compound  symmetry  method  v_L (polycrystal) [km s⁻¹]  polycrystalline transverse sound velocity [km s⁻¹]  Debye temperature Θ_D from the average sound velocity [K]
TiNi4Au  F-43m  PET-OMat-S (machine-learned potential)  5.381  2.929  418.5